First-principles data

formula	space group	case	functional	remark	result
hexagonal La2O3	P-3m1	Sr on La's site next to a vacancy of O, charge +1, on the O site with 4 La at 2.37 to 2.45 Å, atom: O with 5 La at 2.63 to 2.78 Å and 1 Sr at 2.68 Å, 2.7 Å from the defect	PBEsol ΔSCF on r²SCAN geometries	such values missed their lab check	O 1s core-level shift relative to the same site in the perfect crystal -0.01 eV; O 1s core-level binding energy shift relative to the average over O sites in the perfect crystal -0.26 eV
beta-Ga2O3	C2/m	Zr on Ga's site next to interstitial O, charge +1, on the Ga site with 6 O at 1.94 to 2.07 Å and the O site with 3 Ga at 1.84 to 1.94 Å, atom: O with 1 O at 1.53 Å, 1 Ga at 2.05 Å and 1 Zr at 2.12 Å, part of the defect	PBEsol ΔSCF on r²SCAN geometries	such values missed their lab check; less sure, as charge may have moved towards the hole	O 1s core-level binding energy shift relative to the average over O sites in the perfect crystal 1.72 eV
SiO2 on Si0.5Ge0.5(001) strained to Si	-	O atom (bonded to 2 Si at 1.65 Å with an angle of 127°; 2.5 Å from the defect's centre; 1.4 Å into the Si0.5Ge0.5 from the interface) at interstitial H (charge 0; spin moment 1 μB; 0.6 Å into the amorphous SiO2 from the interface) in a stack	PBEsol ΔSCF on HSE06 geometries	atoms' shifts narrowly missed their lab check; one small model of the interface; the alloy is an ordered stand-in; the mean of any spin-split line; includes a wider rearrangement of the stack; includes this model's interface dipole	O 1s chemical shift from the average binding energy in the bulk-like region of the amorphous SiO2 in the absence of the defect -1.31 eV
uncovered (0001) face of cobalt	-	O atom (in C5MoO5; bonded to C; one of 3 alike) of the adsorbed product of the step Mo(CO)6 → Mo(CO)5* + CO*, coverage 1.19 per nm²	RPBE ΔSCF on r²SCAN+rVV10 geometries	not checked against measurements; the product may have lower forms	core-level shift (CLS) of O 1s, after addition of the surface's pre-adsorption work function, with respect to O bound to C in the free hexacarbonylmolybdenum(0) molecule -2.51 eV
Al2O3 (amorphous) on Ga2O3(-201) (β phase)	-	O atom (bonded to 1 H at 1.00 Å and 2 Al at 1.76 to 1.80 Å; bonded to the added H; 1.2 Å into the amorphous Al2O3 from the interface) at an O vacancy with added H (charge +3; 1.6 Å into the amorphous Al2O3 from the interface) in a stack	PBEsol ΔSCF on HSE06 geometries	atoms' shifts narrowly missed their lab check; one small model of the interface; the glass has partly ordered; includes a wider rearrangement of the stack; atoms move off their sites; the passivant doesn't stay bonded at the defect; includes this model's interface dipole	ΔBE of the O 1s level relative to the mean β-Ga2O3 line without the defect 2.47 eV; initial-state part of the O 1s shift (relative to the mean line inside the β-Ga2O3 without the defect) 1.06 eV; final-state (screening) part of the O 1s shift (relative to the mean line inside the β-Ga2O3 without the defect) 1.41 eV
amorphous indium gallium zinc oxide with an atomic ratio of In:Ga:Zn = 10:1:1	-	O atom (neighbours Ga at 1.88 Å (which has 3 O), In at 2.10 Å (5 O), In at 2.14 Å (5 O); 2.59 Å from the defect) at an O vacancy with one H 2.7 Å away (charge -1; as H on metal; the missing O was bonded to 3 In; the metals nearest to the vacant site are Ga at 1.6 Å, In at 2.1 Å, In at 2.1 Å, In at 2.2 Å and In at 3.9 Å)	LAK ΔSCF on r²SCAN geometries	not checked against measurements; a learned potential made the glass; it may ionize in a larger cell; metals trap two of the electrons, and in HSE06 such forms are almost never as stable as charge +1; without the cell's charged background, about 0.2 eV higher per unit of positive charge	O 1s chemical shift in binding energy, referenced to the average of all O sites in the defect-free film -0.42 eV
magnesium oxide	-	Ni_Mg, charge +2, atom: O with 1 Ni at 1.93 Å and 5 Mg at 2.12 to 2.35 Å, 1.9 Å from the defect	HSE06 ΔSCF on r²SCAN geometries	such values missed their lab check	O 1s core-level shift (CLS) referenced to the ideal bulk crystal 1.27 eV
a-GaZnO (Ga:Zn = 2:1)	-	O atom (of those within 4 Å) whose 1s level changes most at an O vacancy holding two H (charge 0)	LAK ΔSCF on r²SCAN geometries	not checked against measurements; a learned potential made the glass	site-averaged O 1s CLS (8 sites, site BE minus mean O BE in the defect-free film) 0.08 eV; ΔBE(O 1s) relative to the O mean in the defect-free film (min of 8 sites) -0.43 eV; shift in O 1s core-electron binding energy (ΔCEBE) from the O average of the film without defects, maximum of 8 sites 0.50 eV; 1σ width of the O 1s core-level shift (CLS) distribution for 8 sites 0.32 eV
SiO2/Si3N4 interface	-	O atom (bonded to 1 Si at 1.62 Å and 1 As at 1.90 Å with an angle of 119°; bonded to the added As; 0.8 Å into the amorphous Si3N4 from the interface) at a Si dangling bond (backed by two N and one O) with As in place of the Si (charge -2; at the interface) in a stack	PBEsol ΔSCF on HSE06 geometries	atoms' shifts narrowly missed their lab check; one small model of the interface	ΔE_B(O 1s) relative to the same atom in the defect-free system -2.47 eV; O 1s initial-state shift referenced to the same atom without the defect -1.85 eV; O 1s chemical shift due to final-state effects, relative to the same atom in the defect-free system -0.62 eV
a-HfO2/a-Al2O3 stack	-	O atom (bonded to 4 Hf at 2.02 to 2.19 Å; 1.9 Å from the defect's centre; 1.6 Å into the amorphous HfO2 from the interface) at an O vacancy (charge +2; 0.5 Å into the amorphous HfO2 from the interface) in a stack	r²SCAN ΔSCF on HSE06 geometries	atoms' shifts narrowly missed their lab check; one small model of the interface; includes a wider rearrangement of the stack; atoms move off their sites	ΔE_B(O 1s) relative to the same atom in the defect-free system 0.74 eV
monoclinic HfO2	P21/c	Lu on Hf's site next to Nb on Hf's site, charge 0, atom: O with 1 Nb at 1.89 Å, 1 Hf at 2.18 Å and 1 Lu at 2.21 Å, 1.9 Å from the defect	r²SCAN ΔSCF	such values missed their lab check	O 1s core-level shift relative to the same site in the perfect crystal 0.19 eV; O 1s core-level binding energy shift relative to the average over O sites in the perfect crystal -0.06 eV; initial-state contribution to the O 1s core-level shift relative to the same site in the perfect crystal 0.45 eV; core-hole screening component of the oxygen 1s XPS chemical shift vs. the same crystallographic site in the defect-free crystal -0.26 eV
m-zirconia	-	Ag_Zr, charge +1, atom: O with 3 Zr at 2.07 to 2.14 Å, 2.8 Å from the defect	r²SCAN ΔSCF	such values missed their lab check; metastable, as the same atoms form a lower defect; the ground state's spin is unsure	O 1s core-level shift relative to the same site in the perfect crystal -0.47 eV; O 1s core-level binding energy shift relative to the average over O sites in the perfect crystal -0.25 eV; initial-state contribution to the O 1s core-level shift relative to the same site in the perfect crystal -0.41 eV; core-hole screening component of the oxygen 1s XPS chemical shift vs. the same crystallographic site in the defect-free crystal -0.06 eV
a-InZnO (In:Zn = 1:2)	-	O atom (neighbours Zn at 1.98 Å (which has 4 O), Zn at 2.00 Å (5 O), In at 2.21 Å (6 O), In at 2.36 Å (6 O)), defect-free, quenched sample 7	HSE06 ΔSCF on r²SCAN geometries	not checked against measurements; a learned potential made the glass	O 1s chemical shift in binding energy, referenced to the average of all O sites in the defect-free film -0.06 eV
Al2O3/Al0.25Ga0.75N(0001) interface	-	O atom (bonded to 1 H at 0.98 Å and 2 Al at 1.77 to 1.81 Å; bonded to the added H; 4.9 Å into the amorphous Al2O3 from the interface at the Ga face (0001) of Al0.25Ga0.75N) at interstitial H (charge +1; 4.9 Å into the amorphous Al2O3 from the interface at the N face (000-1) of Al0.25Ga0.75N) in a stack	PBEsol ΔSCF on HSE06 geometries	atoms' shifts narrowly missed their lab check; one small model of the interface; the glass has partly ordered	ΔE_B(O 1s) relative to the same atom in the defect-free system 2.94 eV; O 1s initial-state shift referenced to the same atom without the defect 2.31 eV; O 1s chemical shift due to final-state effects, relative to the same atom in the defect-free system 0.63 eV
amorphous In-Ga-Zn oxide (In:Ga:Zn = 3:1:2)	-	O atom (neighbours Ga at 2.00 Å (which has 4 O), Ga at 2.07 Å (5 O), Zn at 2.14 Å (4 O), In at 2.16 Å (5 O); 2.42 Å from the defect) at an O vacancy holding one H (charge +1; as H on metal; the missing O was bonded to 3 In and 1 Ga; nearest metals Ga at 1.9 Å, In at 2.2 Å, In at 2.3 Å, In at 2.7 Å and Zn at 3.0 Å)	LAK ΔSCF on r²SCAN geometries	not checked against measurements; a learned potential made the glass; without the cell's charged background, about 0.2 eV higher per unit of positive charge	O 1s chemical shift in binding energy, referenced to the average of all O sites in the defect-free film 0.18 eV
hydroxylated α-Al2O3(0001) slab carrying 15.3 bridging OH groups per square nanometer of surface	-	O atom (in a molecule with no bond to the surface; bonded to H and C; accepting an H bond from O, donating an H bond to O) of intact adsorbed 2,2,6,6-tetramethyl-3,5-heptanedione (enol), coverage 0.73 per nm²	PBEsol ΔSCF on r²SCAN+rVV10 geometries	not checked against measurements	core-level O 1s binding-energy shift (relative to O bonded to H and C in gaseous Hthd) -0.27 eV
SiO2/Si(110) interface	-	O atom (bonded to 2 Si at 1.61 to 1.63 Å with an angle of 160°; 3.5 Å from the defect's centre; 2.8 Å into the amorphous SiO2 from the interface) at a Si dangling bond (backed by two O and one Si) with added SH (charge 0; 2.1 Å into the amorphous SiO2 from the interface) in a stack	PBEsol ΔSCF on HSE06 geometries	atoms' shifts narrowly missed their lab check; one small model of the interface	ΔE_B(O 1s) relative to the same atom in the defect-free system 0.16 eV; O 1s initial-state shift referenced to the same atom without the defect 0.27 eV; O 1s chemical shift due to final-state effects, relative to the same atom in the defect-free system -0.11 eV
amorphous HfO2 on amorphous In3GaZn2O8	-	O atom (bonded to 1 H at 1.00 Å, 1 Ga at 2.02 Å and 2 In at 2.18 to 2.44 Å; bonded to the added H; 3.0 Å into the amorphous In3GaZn2O8 from the interface) at an O vacancy with added 2 H (charge +4; 2.1 Å into the amorphous In3GaZn2O8 from the interface) in a stack	PBEsol ΔSCF on HSE06 geometries	atoms' shifts narrowly missed their lab check; one small model of the interface; includes a wider rearrangement of the stack; the passivant doesn't stay bonded at the defect	ΔE_B(O 1s) relative to the same atom in the defect-free system 2.36 eV; O 1s initial-state shift referenced to the same atom without the defect 1.88 eV; O 1s chemical shift due to final-state effects, relative to the same atom in the defect-free system 0.48 eV
ZrSiO4	I41/amd	Y on Zr's site next to interstitial H, charge 0, atom: O with 1 Si at 1.61 Å, 1 Y at 2.20 Å and 1 Zr at 2.20 Å, 2.2 Å from the defect	r²SCAN ΔSCF	such values missed their lab check	O 1s core-level shift (CLS) referenced to the ideal bulk crystal -0.33 eV; O 1s initial-state CLS vs. defect-free bulk -0.46 eV; final-state term of the O 1s CLS (referenced to the defect-free bulk) 0.13 eV
bare Mo(110)	-	O atom (bonded to H and P; one of 2 alike) of intact adsorbed BuPO3H2, coverage 0.65 per nm²	RPBE ΔSCF on r²SCAN+rVV10 geometries	not checked against measurements	core-level O 1s binding-energy shift (relative to O bonded to H and P in gaseous BuPO3H2, after adding the adsorbate-free surface's work function) -1.69 eV
Hf0.5Zr0.5O2 on Si(001) with an interfacial SiO2 layer	-	O atom (bonded to 3 Zr at 2.04 to 2.48 Å and 1 Hf at 2.07 Å; 0.2 Å from the defect's centre; 2.7 Å into the amorphous Hf0.5Zr0.5O2 from the SiO2/Hf0.5Zr0.5O2 interface nearest the channel's lower face) at an O vacancy (charge +2; 2.8 Å into the amorphous Hf0.5Zr0.5O2 from the SiO2/Hf0.5Zr0.5O2 interface nearest the channel's lower face) in a stack	r²SCAN ΔSCF on HSE06 geometries	atoms' shifts narrowly missed their lab check; one small model of the interface; atoms move off their sites; the defect has rebonded away from its first site; a final state kept from drawing electrons into an empty level; includes this model's interface dipole	O 1s core-level shift (CLS) referenced to the mean binding energy within the a-SiO2 on the channel's upper side in the absence of the defect -0.70 eV
overlayer of Al2O3 on (001)-oriented In0.5Ga0.5As terminated by cations	-	O atom (bonded to 4 Al at 1.77 to 2.15 Å; 4.8 Å from the defect's centre; 5.0 Å into the amorphous Al2O3 from the interface) at an O vacancy (charge +2; 0.8 Å into the amorphous Al2O3 from the interface) in a stack	r²SCAN ΔSCF on HSE06 geometries	atoms' shifts narrowly missed their lab check; one small model of the interface; the alloy is an ordered stand-in; atoms move off their sites	O 1s chemical shift from the average binding energy in the bulk-like region of the amorphous Al2O3 in the absence of the defect 1.12 eV
uncovered (110) face of copper	-	O atom (in CO; bonded to C) of the adsorbed product of the step CoCp(CO)2 → Co(C5H5)(CO)* + CO*, coverage 0.93 per nm²	RPBE ΔSCF on r²SCAN+rVV10 geometries	not checked against measurements; the product may have lower forms	ΔE_B(O 1s) + Φ(adsorbate-free surface), relative to gaseous (C5H5)Co(CO)2, O bonded to C -1.78 eV
a-SiO2/a-InGaZnO4 stack	-	O atom (bonded to 1 O at 1.45 Å and 2 Zn at 1.99 to 2.04 Å; bonded to the added O; 2.5 Å into the amorphous InGaZnO4 from the interface) at interstitial O (charge 0; 1.7 Å into the amorphous InGaZnO4 from the interface) in a stack	HSE06 ΔSCF	atoms' shifts narrowly missed their lab check; one small model of the interface	O 1s chemical shift from the average binding energy in the bulk-like region of the amorphous InGaZnO4 in the absence of the defect 1.79 eV